the gas-phase reaction CH3CH2CH2CH2CH3 → CH3CH2CH2 + C2H5 by a collision-limit estimate on ωB97M-V//PBE0-D3(BJ) with Lindemann falloff (remark: not checked against measurements) → log k upper limit (base 10, k in s⁻¹) at 300 °C and 100 Pa N2 -12.4
gas-phase reaction SiBr3CH3 → SiBr3 + CH3 by a collision-limit estimate on CCSD(T)//PBE0-D3(BJ) with Lindemann falloff (remark: not checked against measurements) → log k upper limit (base 10, k in s⁻¹) at 300 °C and 100 Pa N2 -15.8
gas-phase reaction Al(C2H5)2(CH3) → Al(C2H5)(CH3) + C2H5 by a collision-limit estimate on ωB97M-V//PBE0-D3(BJ) with Lindemann falloff (remark: not checked against measurements) → log k upper limit (base 10, k in s⁻¹) at 300 °C and 100 Pa N2 -10.4
gas-phase reaction Co(acac)3 → Co(acac)2 + acac, acac: acetylacetonate by a collision-limit estimate on r²SCAN-D4//PBE0-D3(BJ) with Lindemann falloff (remark: not checked against measurements; the products need a change of spin) → log k upper limit (base 10, k in s⁻¹) at 300 °C and 100 Pa N2 0.7
gas-phase reaction Al(Me-amd)(C2H5)2 → Al(Me-amd)(C2H5) + C2H5, Me-amd: N,N'-dimethylacetamidinate by a collision-limit estimate on r²SCAN-D4//PBE0-D3(BJ) with Lindemann falloff (remark: not checked against measurements) → log k upper limit (base 10, k in s⁻¹) at 300 °C and 100 Pa N2 -7.2
the gas-phase reaction MoO2F2 → MoO2F + F by a collision-limit estimate on r²SCAN-D4//PBE0-D3(BJ) with Lindemann falloff (remark: not checked against measurements) → log k upper limit (base 10, k in s⁻¹) at 300 °C and 100 Pa N2 -34.3
gas-phase reaction Al(CH3)I2 → Al(CH3)I + I by a collision-limit estimate on CCSD(T)//PBE0-D3(BJ) with Lindemann falloff (remark: not checked against measurements) → log k upper limit (base 10, k in s⁻¹) at 300 °C and 100 Pa N2 -14.3
gas-phase reaction Al(CH3O)(CH3)2 → Al(CH3)2 + CH3O by a collision-limit estimate on r²SCAN-D4//PBE0-D3(BJ) with Lindemann falloff (remark: not checked against measurements) → log k upper limit (base 10, k in s⁻¹) at 300 °C and 100 Pa N2 -23.6
gas-phase reaction Al(C2H5)2Cl → Al(C2H5)2 + Cl by a collision-limit estimate on r²SCAN-D4//PBE0-D3(BJ) with Lindemann falloff (remark: not checked against measurements) → log k upper limit (base 10, k in s⁻¹) at 300 °C and 100 Pa N2 -29.2
the gas-phase reaction CH3NHCN → CH3 + NHCN by a collision-limit estimate on PBE0-D3(BJ) with Lindemann falloff (remark: not checked against measurements) → log k upper limit (base 10, k in s⁻¹) at 300 °C and 100 Pa N2 -11.0
gas-phase reaction RhO2 → RhO + O by a collision-limit estimate on ωB97M-V//PBE0-D3(BJ) with Lindemann falloff (remark: not checked against measurements) → log k upper limit (base 10, k in s⁻¹) at 300 °C and 100 Pa N2 -23.4
gas-phase reaction dmbd → CH3C(CH2)CCH2 + CH3, dmbd: 2,3-dimethylbutadiene by a collision-limit estimate on PBE0-D3(BJ) with Lindemann falloff (remark: not checked against measurements) → log k upper limit (base 10, k in s⁻¹) at 300 °C and 100 Pa N2 -13.5
gas-phase reaction CH2C(OH)CHCO → CH2C(O)CHCO + H by a collision-limit estimate on r²SCAN-D4//PBE0-D3(BJ) with Lindemann falloff (remark: not checked against measurements) → log k upper limit (base 10, k in s⁻¹) at 300 °C and 100 Pa N2 -11.9
the gas-phase reaction Al(CH2CHCH2)(N(CH3)2)2 → Al(CH2CHCH2)(N(CH3)2) + N(CH3)2 by a collision-limit estimate on ωB97M-V//PBE0-D3(BJ) with Lindemann falloff (remark: not checked against measurements) → log k upper limit (base 10, k in s⁻¹) at 300 °C and 100 Pa N2 -16.2
gas-phase reaction Ru(dmbd)(CO)3 → Ru(CO)3 + dmbd, dmbd: 2,3-dimethylbutadiene by a collision-limit estimate on r²SCAN-D4//PBE0-D3(BJ) with Lindemann falloff (remark: not checked against measurements) → log k upper limit (base 10, k in s⁻¹) at 300 °C and 100 Pa N2 -4.8
gas-phase reaction Al(CH3CH(CH2)CH3)2(N(CH3)2) → Al(CH3CH(CH2)CH3)2 + N(CH3)2 by a collision-limit estimate on ωB97M-V//PBE0-D3(BJ) with Lindemann falloff (remark: not checked against measurements) → log k upper limit (base 10, k in s⁻¹) at 300 °C and 100 Pa N2 -17.1